Calculated properties

crystal	space group	functional	surface formation energy [J/m^2]
(0001)-oriented Ta4Ti3Ba8O24 surface	P-3m1	DFT (r2SCAN)	0.7